Crystal  Space group  System  Theory  Remark  Result
β-Si3N4  No. 176  H(i)-Ti(Si) associate, net spin 1 μB at charge -2 and 0 μB at charge -3, in a metastable form at charge -2  HISS  a lower electronic state was found; the pair isn't bound at some charges; such values missed their lab check  reorganisation energy λ for q = -2, starting at the q = -3 equilibrium geometry 1.43 eV; Huang–Rhys factor on the q = -2 potential energy surface, starting from the q = -3 structure 27; effective vibrational quantum ħΩ at charge -2 along the generalized coordinate Q between charge states -2 and -3 48 meV; reorganisation energy λ for q = -3, starting at the q = -2 equilibrium geometry 1.24 eV; Huang–Rhys factor on the q = -3 potential energy surface, starting from the q = -2 structure 22; effective vibrational quantum ħΩ at charge -3 along the generalized coordinate Q between charge states -2 and -3 50 meV
rutile TiO2  No. 136  point defect Rh(Ti), charge 0, spin 1/2, about C2h symmetry, nucleus: O with 2 Ti at 1.93 to 1.98 Å and 1 Rh at 1.98 Å, 1.98 Å from the atom with the most spin, mean of 2 alike  hybrid DFT (HSE06)  -  a_iso(¹⁷O) -3.87 MHz; uniaxial hyperfine constant b of the oxygen-17 nucleus (A∥ = a + 2b) -8.38 MHz; CQ(¹⁷O) -5.01 MHz; quadrupolar asymmetry parameter ηQ 0.38; local spin population from Voronoi analysis 0.042 electrons; l = 0 projected spin population in the atom's PAW sphere 0.001 electrons
wurtzite GaN  -  S(N)-Li(Ga) associate, charge +1, spin 1, about Cs symmetry, nucleus: N with 3 Ga at 1.94 to 1.98 Å and 1 Li at 2.12 Å, with the most spin, mean of 2 alike  DD-PBE0 on HSE06 geometries  -  ¹⁴N isotropic hyperfine coupling constant 11.9 MHz; ¹⁴N anisotropic hyperfine constant b (A∥ = a + 2b) 17.2 MHz; ¹⁴N nuclear quadrupole coupling constant 3.99 MHz; local spin population from Voronoi analysis 0.730 electrons
a bilayer of MoSiGeN4 (N-Ge-N-Mo-N-Si-N from the bottom) on MoSiGeN4 (N-Si-N-Mo-N-Ge-N from the bottom) sliding from AbBcBbA BcCaCcB to AbBcBbA CaAbAaC stacking  -  sites lettered from the bottom, anions in capitals  DFT (LDA)  not checked against measurements  lattice constant (fixed at the monolayer value) 2.927 Å; change in the electrostatic potential step (top vacuum minus bottom vacuum) -179.9 mV; out-of-plane 2D switchable polarisation (magnitude of ΔPz/2) 0.796 pC/m; activation energy for interlayer sliding 11.60 meV per unit cell; sliding barrier per area ΔE/A 1.563 meV Å⁻²; ideal interlayer shear strength 469 MPa